compound & symmetry & case & method & calculated VBM–CBM gap [eV] \\
\hline
Lu3TeS2 & P-3m1 & - & hybrid DFT (HSE06) & 0.0 \\
scandium aluminum nitride (Sc3AlN4) & Pm-3m & under 15 GPa pressure & QSGW & 1.4 \\
potassium thallium chloride (KTlCl4) & I4_1/a & - & hybrid DFT (HSE06) & 3.7 \\
calcium lanthanum niobium oxide (Ca2LaNbO6) & I4/m & - & TPSS & 3.2 \\
Zr2GeTiO8 & I-4 & at the lattice parameters of Zr2GeSiO8 & hybrid DFT (HSE06) & 5.1 \\
Ag2WS4 & I-42m & +2% uniaxial strain along [100] & hybrid DFT (HSE06) & 2.0 \\
titanium orthosilicate (TiSiO4) & Cmmm & - & DD-RSH-CAM & 3.7 \\
GdCoSi & P4/nmm & - & DFT (r2SCAN) & 0.0 \\